Calculations on a surface Ge atom (bonded to 3 Si, and to C of the adsorbate; 0.5 Å below the adsorbate-free surface's top heavy atom) beside intact adsorbed RuCp2 on adsorbate-free (100) surface of Si0.5Ge0.5 with p(2×2)-ordered tilted dimers (adsorbed at an areal density of 0.82/nm²) with r²SCAN+rVV10 (remark: one random arrangement of the alloy; partly dissociated, with a bond stretched by over 18%) yield a shortest bond length Ge-Si of 2.37 Å, a longest bond length Ge-Si of 2.43 Å and a bond length Ge-C (to the adsorbate) of 2.02 Å.